Calculated properties

According to optPBE-vdW, the (010) facet of TlNa₂As [P2₁/m] (9.1 Å film) (remark: doubtful: it includes the strain energy of another functional's geometry) has a surface energy of 0.44 J/m2. At the r2SCAN level, the (001) facet of Al₄CrHf [Pmma] (13.1 Å film) shows a surface energy of 1.06 J/m2. According to HSE06, the (110) surface of CaY3Bi4 [P2/c] (11.2 Å film) (remark: doubtful: it includes the strain energy of another functional's geometry) has a surface energy of 0.72 J/m2. According to PET-OMat-S (machine-learned potential), the (110) surface of Mn4Fe2PtNi3 [P4mm] (4.0 Å film) has a surface energy of 1.91 J/m2. At the HSE06 level, the (110) facet of BiFeO₄ [I4₁md] (9.7 Å film) (remark: doubtful: it includes the strain energy of another functional's geometry) shows a surface energy of 0.70 J/m2. According to r2SCAN, the (010) facet of AlScY₂O₆ [P2₁/c] (8.3 Å film) has a surface energy of 1.51 J/m2. At the r2SCAN level, the (100) facet of In₇Pd₂Ca [I4/mmm] (9.2 Å film) shows a surface energy of 0.79 J/m2. At the HSE06 level, the (110) surface of CdSiN2 [I-42d] (10.1 Å film) shows a surface energy of 1.91 J/m2. According to PBEsol, the (101) facet of Al₅Cu [P4/mmm] (10.9 Å film) has a surface energy of 1.19 J/m2. According to SevenNet-l3i5 (machine-learned potential), the (11-20) facet of Al₄CuAg [P3m1] (7.1 Å film) has a surface energy of 0.90 J/m2. According to r2SCAN, the (010) facet of Mo₃Nb₂Ta [Cmm2] (11.4 Å film) has a surface energy of 2.67 J/m2. According to vdW-DF2, the (11-20) facet of PdMnS₂ [R-3m] (9.3 Å film) (remark: doubtful: it includes the strain energy of another functional's geometry) has a surface energy of 0.54 J/m2. According to HSE06, the (100) facet of Al₂In₃N₂P₃ [Imm2] (5.6 Å film) has a surface energy of 0.93 J/m2. According to r2SCAN+D3(BJ), the (010) facet of HfBa₂OS₃ [Immm] (10.0 Å film) has a surface energy of 0.82 J/m2. At the r2SCAN level, the (110) facet of Pd₃Te₂ [Cmcm] (7.4 Å film) shows a surface energy of 0.65 J/m2. At the r2SCAN level, the (010) surface of InGa2BAs4 [Cm] (7.8 Å film) shows a surface energy of 0.49 J/m2.